Simulation summary

At the LDA level, a sheet of BN [P-6m2] (1 layer) shows a VBM depth below vacuum of 6.13 eV.
According to PBEsol, CsRbKCrF₆ [F-43m, #216] has a largest single-site spin moment (m_max) of 2.352 μ_B.
According to PBEsol, Cl substituting for C (next to 3 Hf, 1 Nb and 2 Ti) in TiHf2NbC4 [P-1] (1 in 16) has a density of states within about 0.4 eV of the Fermi energy of 0.269 states/eV per atom.
At the SCAN level, a lead atom occupying a tin lattice site (site 3 of 6) in AuCuSn₂ [P3m1, #156] (16.7% Pb doping) shows a density of states within about 0.4 eV of the Fermi energy of 0.313 states/eV per atom.